HgMg3S4 in Cmmm, #65
functional: r2SCAN-L
mean atomic volume: 18.5 Å³ per atom

caesium calcium iodide in Cmcm, #63
functional: DFT-LDA
remark: doubtful: it includes the strain energy of another functional's geometry
enthalpy of formation: -1.93 eV/atom

InScCs2Br6 in R-3, #148
functional: r2SCAN meta-GGA
enthalpy of formation: -1.91 eV/atom

ZnMnCl2 in C2/m, #12, at the lattice parameters of MnHgCl2
functional: DFT (PBEsol)
mean distance to the closest neighbouring atom: 2.758 Å
Zn-site bond length averaged over the 12 nearest neighbours: 3.698 Å

NbWSiC3 in P3m1
functional: DFT (PBEsol)
density of states within about 0.2 eV of the Fermi energy: 0.437 states/eV per atom

AgGa2AsTe2 in I-4m2
functional: DFT (PBEsol)
lowest zone-center optical phonon frequency (negative if imaginary): 30.96 cm⁻¹
orientation-averaged phonon thermal conductivity at 300 K: 3.272 W/(m·K)
κL (⊥ c, 300 K): 3.875 W/(m·K)
direction-averaged lattice contribution to the thermal conductivity at 300 K with every element isotopically pure: 3.310 W/(m·K)

InAgNi4 in Cmmm, #65
functional: MACE-MPA-0 (machine-learned potential)
B0: 134 GPa

Mg5S4Te in I-4m2, +2.25% biaxial strain in the (001) plane, other dimensions held
functional: SevenNet-0 (machine-learned potential)
remark: without LO-TO splitting
highest Γ-point phonon frequency: 326 cm⁻¹